{"formula": "cubic Mo", "sg": "Im-3m, #229", "case": "in shear on (112) along [11-1], other stresses relaxed", "xc": "r²SCAN", "remark": "not checked against measurements; approximate; only a few wavevectors were tested", "true stress at the onset of the first instability (soft phonon mode) [GPa]": 20.6, "γ_eng at first instability [%]": 27.7}
{"formula": "gas-phase ion-pair formation e⁻ + 1-C4H8 → CH3CH2CHCH⁺ (rearranged) + H⁻ + e⁻", "case": "parent molecule: 1-butene", "xc": "ωB97M-V//ωB97X-D3(BJ)", "remark": "not checked against measurements", "thermodynamic threshold (T = 0 K) [eV]": 11.00}
{"formula": "InGaZnO4 in the amorphous state", "case": "O atom (neighbours Ga at 1.91 Å (which has 4 O), In at 2.21 Å (4 O), In at 2.33 Å (6 O), In at 2.42 Å (6 O); 1.95 Å from the defect) at an O vacancy (charge +2; the missing O was bonded to 3 In and 1 Zn; nearest metals In at 2.2 Å, Zn at 2.3 Å, In at 2.4 Å, In at 2.6 Å and Ga at 3.1 Å), 1 eV broadening, energy scale calibrated to ZnO's measured peak", "xc": "r2SCAN with half a core hole", "remark": "such values missed their lab check; a learned potential made the glass", "O K-edge absorption threshold (taken at a cross-section of 0.25 Mb) [eV]": 531.76, "O K-edge XAS centroid (528–548 eV) [eV]": 538.17, "position of the 1st of 3 absorption peaks at the O K edge [eV]": 533.8, "energy position of oxygen K-edge XANES peak 2 of 3 [eV]": 535.7, "energy of the 3rd of 3 peaks in the O K-edge XAS spectrum [eV]": 546.3}
{"formula": "fluorine-on-oxygen substitutional defect in amorphous indium-gallium-zinc oxide (In:Ga:Zn molar ratio of 1:1:2)", "case": "mean over sites", "xc": "DD-PBE0", "remark": "a learned potential made the glass; not checked against measurements", "O vacancy filling energy relative to ½F2 (q = 0 empty, q = +1 filled, EF at the CBM, negative if exothermic) [eV]": -3.70, "O vacancy filling energy relative to ½F2 (q = +2 empty, q = +1 filled, EF at the CBM, negative if exothermic) [eV]": -5.01}
{"formula": "[Ru(C6H15NO3)(H2O)3]3+ (solvent: water)", "case": "octahedral, doublet, ligand bound by 2 alcohol OH and 1 amine N, protonated at alcohol O and coordinated alcohol O ×2; ligand, in any protonation state: triethanolamine", "xc": "ωB97M-V/SMD//B3LYP-D4 with no outer waters", "ε_HOMO [eV]": -10.558, "LUMO energy (may be a diffuse state) [eV]": -1.641, "solvation energy ΔE_solv in implicit solvent [kJ/mol]": -1698.9, "electric dipole moment with respect to the center of mass [D]": 5.94}
{"formula": "half-Heusler PtMgSb", "sg": "F-43m, #216", "xc": "RPBE + Boltzmann transport", "remark": "the same calculation in r2SCAN missed its lab check", "carrier mean free path of the electrons at 295 K, as the ρλ product over the electron-phonon resistivity [nm]": 8.09, "λe (current-weighted, T = 295 K) [nm]": 8.69}
{"formula": "3C-SiC", "sg": "F-43m, #216", "case": "vacancy–N complex (VSi–NC), 3C polytype, charge 0, spin 3/2, about C3v symmetry, nucleus: Si with 4 C at 1.84 to 1.90 Å, 1.84 Å from the atom with the most spin, mean of 3 alike", "xc": "PBEsol on HSE06 geometries", "remark": "a state with opposed spins is lower; not HSE06's ground state", "Voronoi atomic spin population ρ [electrons]": 0.015}
{"formula": "the aqueous cleavage of the Si-Br bond of SiH3-Br by F⁻", "case": "3 further explicit waters, etchant at 1 mol/L, associative path", "xc": "ωB97M-V/SMD//B3LYP-D4", "remark": "this method missed its lab check; the change with temperature is unreliable; rough, as its top isn't a saddle", "activation free energy at 80 °C (largest rise from the reactants or any earlier minimum) [kJ/mol]": 38.3, "decadic logarithm of the Eyring–Polanyi rate per bond in s⁻¹ at 80 °C with etchant at 1 mol dm⁻³": 7.2}
{"formula": "the gas-phase dissociative ionization e⁻ + MgBr → Mg⁺ + Br + 2 e⁻", "xc": "ωB97M-V//ωB97X-D3(BJ)", "remark": "not checked against measurements", "thermodynamic threshold (T = 0 K) [eV]": 10.09}
{"formula": "one In atom on free-standing monolayer 1H-MoS2 with Re in place of one Mo", "xc": "RPBE on r2SCAN+rVV10 geometries", "remark": "not checked against measurements", "trans-sheet penetration energy barrier measured from the as-landed position [eV]": 6.26}
{"formula": "gas-phase reaction Al(CH3CH(CH2)CH3)2(N(CH3)2) → Al(CH3CH(CH2)CH2)(CH3CH(CH2)CH3) + HN(CH3)2", "xc": "PBE0-D3(BJ)", "absolute value of the TS imaginary frequency [cm-1]": 1448, "transition-state C–H bond length for the bond being broken [angstrom]": 1.476, "transition-state Al–N bond length for the bond being broken [angstrom]": 1.933, "d(N–H) at the transition state for the incipient bond [angstrom]": 1.31}
{"formula": "amorphous InGaZnO_x (In/Ga/Zn molar ratio 10/1/1)", "case": "Ga atom (bonded to 4 O at 1.80 to 1.88 Å) (the higher in coupling of 2 such), defect-free, quenched sample 4", "xc": "HSE06 on r2SCAN geometries", "remark": "such values missed their lab check; a learned potential made the glass", "NQCC C_Q for Ga-71 [MHz]": 19.8}